Simulation summary

Compound & Case & Functional & Remark & Result \\
\hline
homogeneous gas-phase protolytic reaction between SiCl(CH3)3 and HI producing SiI(CH3)3 and HCl & - & PBE0-D3(BJ)//ωB97X-D3(BJ) & - & Δ_rH(298 K) 12.0 kJ/mol \\
gas-phase oxidative addition CoCp(CO) + NH3 → CoH(NH2)Cp(CO) & - & ωB97M-V//ωB97X-D3(BJ) & this method missed its lab check on transition metals' reaction enthalpies & Δ_rH(298 K) 72.2 kJ/mol; molar Gibbs energy change on reaction at 100 °C and a pressure of 1 bar 133.1 kJ/mol; molar Gibbs energy change on reaction at 200 °C and a pressure of 1 bar 149.4 kJ/mol; molar Gibbs energy change on reaction at 300 °C and a pressure of 1 bar 165.5 kJ/mol; molar Gibbs energy change on reaction at 400 °C and a pressure of 1 bar 181.3 kJ/mol \\
gas-phase reaction InCl2(NMe2) → InHCl2 + MeN=CH2 & - & CCSD(T)//PBE0-D3(BJ) & not checked against measurements & ΔH_rxn at 298 K 94.4 kJ/mol \\
gas-phase abstraction Pt(CH3)2(cod) + OH → Pt(cyclo[CH2CH2CHCHCH2CHCHCH])(CH3)2 + H2O & cod: 1,5-cyclooctadiene & r²SCAN-D4//ωB97X-D3(BJ) & the same calculation in ωB97M-V missed its lab check on transition metals' reaction enthalpies & Δ_rH(298 K) -127.7 kJ/mol \\
gas-phase reaction Al(CH3CH(CH3)O)(N(CH3)2)2 → AlH(N(CH3)2)2 + CH3C(CH3)O & - & CCSD(T)//PBE0-D3(BJ) & not checked against measurements & Δ_rH(298 K) 177.0 kJ/mol \\
gas-phase reaction SiMe3(O2CH) → SiHMe3 + CO2 & - & ωB97M(2)//PBE0-D3(BJ) & not checked against measurements & ΔH_rxn at 298 K 79.6 kJ/mol \\
gas-phase reaction Y(OMe)3 + H2O → Y(OH)(OMe)2 + MeOH & - & PBE0-D3(BJ) & not checked against measurements & ΔH_rxn at 298 K 6.6 kJ/mol; reaction entropy ΔS_r (298 K, 1 bar) 5 J/(mol K) \\
gas-phase reaction SiMe2(OMe)2 + H2O → SiMe2(OH)(OMe) + MeOH & - & ωB97M(2)//PBE0-D3(BJ) & not checked against measurements & ΔH_rxn at 298 K 4.8 kJ/mol \\
the gas-phase ligand exchange MoCl5 + SiH2Cl2 → MoHCl4 + SiHCl3 & - & ωB97M-V//ωB97X-D3(BJ) & not checked against measurements & Δ_rH(298 K) -49.0 kJ/mol; molar Gibbs energy change on reaction at 100 °C and a pressure of 1 bar -52.1 kJ/mol; molar Gibbs energy change on reaction at 200 °C and a pressure of 1 bar -52.7 kJ/mol; molar Gibbs energy change on reaction at 300 °C and a pressure of 1 bar -53.3 kJ/mol; molar Gibbs energy change on reaction at 400 °C and a pressure of 1 bar -53.8 kJ/mol \\
the gas-phase reaction Si(OCH3)3(CH2CH2CH3) + Si(O)(OSiH3)3 → Si(OCH3)3(CH2CH2CH2) + Si(OH)(OSiH3)3 & second reactant: a molecular model of a non-bridging oxygen, which is an Si-O radical; surface modeled: silica & PW6B95-D3(BJ)//ωB97X-D3(BJ) & not checked against measurements & Δ_rH(298 K) -80.8 kJ/mol \\
gas-phase reaction BMe2(NEtMe) → BHMe2 + MeN=CHMe & - & r²SCAN-D4//PBE0-D3(BJ) & not checked against measurements & ΔH_rxn at 298 K 205.6 kJ/mol \\
the gas-phase protolysis SiHCl3 + H2O2 → SiCl3OOH + H2 & - & r²SCAN-D4//ωB97X-D3(BJ) & - & Δ_rH(298 K) -89.6 kJ/mol \\
the gas-phase reaction InH2(NiPr2) → InH + HNiPr2 & - & PBE0-D3(BJ) & not checked against measurements & ΔH_rxn at 298 K 15.1 kJ/mol; reaction entropy ΔS_r (298 K, 1 bar) 149 J/(mol K) \\
gas-phase reaction Al(iPr)3 + NH3 → Al(iPr)2(NH2) + C3H8 & - & ωB97M(2)//PBE0-D3(BJ) & not checked against measurements & ΔH_rxn at 298 K -120.4 kJ/mol \\
gas-phase reaction Al(CH3CH(CH3)O)(CH3)2 + SiH3NHSiH3 → Al(N(SiH3)2)(CH3)2 + CH3CH(CH3)OH & second reactant: a molecular model of an imide bridge; surface modeled: silicon nitride & ωB97M-V//ωB97X-D3(BJ) & not checked against measurements & Δ_rH(298 K) 31.0 kJ/mol; molar Gibbs energy change on reaction at 100 °C and a pressure of 1 bar 35.6 kJ/mol; molar Gibbs energy change on reaction at 200 °C and a pressure of 1 bar 35.7 kJ/mol; molar Gibbs energy change on reaction at 300 °C and a pressure of 1 bar 35.6 kJ/mol; molar Gibbs energy change on reaction at 400 °C and a pressure of 1 bar 35.3 kJ/mol \\
exchange reaction TaCl5(g) + Al(C2H5)3(g) → Ta(C2H5)Cl4(g) + Al(C2H5)2Cl(g) & - & PW6B95-D3(BJ)//ωB97X-D3(BJ) & not checked against measurements & Δ_rH(298 K) -55.2 kJ/mol \\
gas-phase reaction Ru(Me-amd)2(CO)2 → Ru(Me-amd)2(CO) + CO & Me-amd: N,N'-dimethylacetamidinate & r²SCAN-D4//PBE0-D3(BJ) & the same calculation in ωB97M-V missed its lab check & Δ_rH(298 K) 203.1 kJ/mol \\
the gas-phase abstraction Ru(PhEt)(chd) + CH3 → Ru(cyclo[CH2CHCHCHCHCH])(PhEt) + CH4 & PhEt: ethylbenzene, chd: 1,3-cyclohexadiene & r²SCAN-D4//ωB97X-D3(BJ) & the same calculation in ωB97M-V missed its lab check on transition metals' reaction enthalpies & Δ_rH(298 K) -75.5 kJ/mol \\
gas-phase reaction Al(N(CH3)2)2(MeCp) → Al(cyclo[C(CH2)CHCHCHCH])(N(CH3)2) + HN(CH3)2 & - & ωB97M-V//PBE0-D3(BJ) & not checked against measurements & Δ_rH(298 K) 231.4 kJ/mol \\
gas-phase addition of Si2H6 to MoO2F2 to form MoO(SiH3O)(SiH3)F2 & - & r²SCAN-D4//ωB97X-D3(BJ) & not checked against measurements & Δ_rH(298 K) -52.7 kJ/mol \\
oxidative addition RhH(CO)3(g) + SiH4(g) → RhH2(SiH3)(CO)3(g) & - & CCSD(T)//ωB97X-D3(BJ) & the same calculation in ωB97M-V missed its lab check on transition metals' reaction enthalpies & Δ_rH(298 K) -59.5 kJ/mol \\
the gas-phase ligand exchange HfF4 + AlH3 → HfHF3 + AlH2F & - & PBE0-D3(BJ)//ωB97X-D3(BJ) & not checked against measurements & Δ_rH(298 K) 28.7 kJ/mol \\
gas-phase reaction CHCCHCHCCH → CHCCCCCH + H2 & - & ωB97M(2)//PBE0-D3(BJ) & not checked against measurements & Δ_rH(298 K) 163.2 kJ/mol \\
gas-phase reaction AlH2(iPr-amd) → AlH(CH3CH(CH3)NC(CH2)NCH(CH3)CH3) + H2 & iPr-amd: N,N'-diisopropylacetamidinate & r²SCAN-D4//PBE0-D3(BJ) & not checked against measurements & Δ_rH(298 K) 160.0 kJ/mol \\
gas-phase reaction Al(iPr)3 + H2O → Al(iPr)2(OH) + C3H8 & - & CCSD(T)//PBE0-D3(BJ) & not checked against measurements & ΔH_rxn at 298 K -162.6 kJ/mol \\
gas-phase reaction TaHBr4 → TaBr3 + HBr & - & ωB97M-V//PBE0-D3(BJ) & not checked against measurements; a ground state's spin is unsure & ΔH_rxn at 298 K 229.5 kJ/mol; Gibbs free energy change of the reaction at 298 K and 1 bar 179 kJ/mol; Gibbs free energy change of the reaction at 500 K and 1 bar 144 kJ/mol; Gibbs free energy change of the reaction at 700 K and 1 bar 110 kJ/mol \\
gas-phase reaction Al(CH3CH(CH3)O)(N(CH3)2)2 → Al(N(CH3)2)2(CH3CHO) + CH3 & - & RPBE//PBE0-D3(BJ) & not checked against measurements & Δ_rH(298 K) 305.1 kJ/mol \\
gas-phase reaction RuCp2 → Ru(cyclo[CCHCHCHCH])Cp + H & - & r²SCAN+rVV10//PBE0-D3(BJ) & not checked against measurements & Δ_rH(298 K) 456.2 kJ/mol \\
gas-phase reaction CH2CCHCCH → CH2CCCCH + H & - & rev-vdW-DF2//PBE0-D3(BJ) & - & Δ_rH(298 K) 328.5 kJ/mol \\
the gas-phase reaction Al(CH3CH(CH2)CH3)2Cl → Al(CH3CH(CH2)CH3)Cl + CH3CH(CH2)CH3 & - & rev-vdW-DF2//PBE0-D3(BJ) & not checked against measurements & Δ_rH(298 K) 304.4 kJ/mol \\
gas-phase reaction Nb(NEt2)5 → NbH(NEt2)4 + EtN=CHMe & - & ωB97M-V//PBE0-D3(BJ) & not checked against measurements & ΔH_rxn at 298 K 108.5 kJ/mol; Gibbs free energy change of the reaction at 298 K and 1 bar 39 kJ/mol; Gibbs free energy change of the reaction at 500 K and 1 bar -8 kJ/mol; Gibbs free energy change of the reaction at 700 K and 1 bar -54 kJ/mol \\
SiH3N(CH3)2 + SiH2Cl2 → CH3N(CH3)SiH2SiHCl2 + H2 (silylation, gas phase) & - & CCSD(T)//ωB97X-D3(BJ) & not checked against measurements & Δ_rH(298 K) 11.7 kJ/mol \\